crystal; case; method; remark; In 3d core-level binding energy shift relative to the In average in the defect-free film [eV]
amorphous InGaZnO4; "In atom (with a share of the trapped electrons; neighbours O at 2.19, 2.25 and 2.28 Å; nearest metal In at 2.80 Å; 1.86 Å from the defect) at an O vacancy (charge 0; the missing O was bonded to 2 In and 1 Ga; nearest metals In at 1.9 Å, In at 1.9 Å, Ga at 3.0 Å, In at 3.1 Å and Ga at 3.5 Å)"; HSE06 ΔSCF on r2SCAN geometries; "not checked against measurements; a learned potential made the glass"; -0.23